With ωB97M-V with measured sublimation enthalpies, we obtain for the reaction Mo(acac)3(g) + 6 O3(g) → Mo(s) + 9 CO2(g) + 6 CO(g) + 21/2 H2(g) (acac: acetylacetonate) (remark: this method missed its lab check) a Δ_rH(298 K) of -41.22 eV.
With ωB97M-V with measured sublimation enthalpies, we obtain for the reaction Rh(acac)3(g) + 9/2 N2H4(g) → Rh(s) + 9 HCN(g) + 6 CO(g) + 15 H2(g) (acac: acetylacetonate) (remark: this method missed its lab check) a Δ_rH(298 K) of 13.55 eV.
Calculations on the reaction 1/2 [RuF5]2(g) + 5/8 Si2H6(g) → Ru(s) + 5/4 SiF4(g) + 15/8 H2(g) with ωB97M-V with measured sublimation enthalpies (remark: this method missed its lab check) yield a Δ_rH(298 K) of -11.67 eV.
Calculations on the reaction 3 Rh(C2H4)2Cp(g) + 4 SiH3N(CH3)2(g) → Rh3Si4(s) + 3 CpH(g) + 4 CH3NCH2(g) + 6 C2H4(g) + 13/2 H2(g) with ωB97M-V with measured sublimation enthalpies and rev-vdW-DF2's formation energy of the solid (remark: this method missed its lab check) yield a Δ_rH(298 K) of -0.58 eV.
With ωB97M(2) with measured sublimation enthalpies, we obtain for the reaction Ir(C2H4)2Cp(g) + 5/2 HCHO(g) → Ir(s) + 9/2 C2H4(g) + 5/2 CO(g) (remark: the same calculation in ωB97M-V missed its lab check) a Δ_rH(298 K) of 0.86 eV.
Calculations on the reaction TiCpCl3(g) + 4 SiH2I2(g) → TiSi2(s) + CpH(g) + 3/2 SiCl2(g) + 1/2 SiI2(g) + 7 HI(g) with ωB97M-V with measured sublimation enthalpies and rev-vdW-DF2's formation energy of the solid (remark: this method missed its lab check) yield a Δ_rH(298 K) of 6.88 eV.
Calculations on the reaction 3 MoI4(g) + 7 SiHCl3(g) + H2(g) → Mo3Si(s) + 6 SiCl2I2(g) + 9 HCl(g) with CCSD(T) with measured sublimation enthalpies and rev-vdW-DF2's formation energy of the solid yield a Δ_rH(298 K) of -1.31 eV.
With ωB97M(2) with measured sublimation enthalpies and rev-vdW-DF2's formation energy of the solid, we obtain for the reaction 1/2 [CoCl2]2(g) + 5/3 SiH3CH3(g) → CoSi(s) + 2/3 SiCl3CH3(g) + 5/2 H2(g) + CH3(g) (remark: the same calculation in ωB97M-V missed its lab check) a Δ_rH(298 K) of -1.14 eV.
With ωB97M-V with measured sublimation enthalpies and rev-vdW-DF2's formation energy of the solid, we obtain for the reaction Ni(dmap)2(g) + 3 SiH2I2(g) → NiSi2(s) + CH3N(CH3)CH2C(CH3)O(g) + CH3CHCH2(g) + CH3NCH2(g) + SiI2(g) + H2(g) + H2O(g) + 4 HI(g) (dmap: 1-dimethylamino-2-propoxide) (remark: this method missed its lab check) a Δ_rH(298 K) of 3.73 eV.
With CCSD(T) with measured sublimation enthalpies and rev-vdW-DF2's formation energy of the solid, we obtain for the Rh(CH₂CHCH₂)₃(g)/Al(CH₃)₃(g) process that deposits one formula unit of solid RhAl and evolves 2 CH₃CHCH₂(g) and 3 C₂H₄(g) a Δ_rH(298 K) of -2.08 eV.
Calculations on the reaction Mo((CH3)3CN)2(N(CH3)2)2(g) + 2 SiCl4(g) + 5 H2(g) → MoSi2(s) + 2 CH3C(CH2)CH3(g) + 2 CH3NCH2(g) + 8 HCl(g) + 2 NH3(g) with ωB97M(2) with measured sublimation enthalpies and rev-vdW-DF2's formation energy of the solid (remark: the same calculation in ωB97M-V missed its lab check) yield a Δ_rH(298 K) of 6.05 eV.
With ωB97M(2) with measured sublimation enthalpies and rev-vdW-DF2's formation energy of the solid, we obtain for the reaction 2 Ni(iPr-dad)2(g) + 1/2 Si2Cl6(g) → Ni2Si(s) + 2 iPr-dad(g) + 2 CH3CHCH2(g) + 2 CH2CCH2(g) + 4 HCN(g) + 5/2 H2(g) + 3 HCl(g) (iPr-dad: 1,4-diisopropyl-1,4-diazabutadiene) (remark: the same calculation in ωB97M-V missed its lab check) a Δ_rH(298 K) of 11.18 eV.